Simulation summary

HSE06 gives a regular O atom near the interface of amorphous HfO2 on amorphous In3GaZn2O8 (2.1 Å into the amorphous HfO2 from interface 2, total charge +1, reaction: O-H → H on another O, sought towards the channel's middle) (remark: one path at one site in one model; the start is hardly a minimum; not checked against measurements) an E_TS − E_IS of 0.02 eV and a reaction energy, ΔE of -0.47 eV.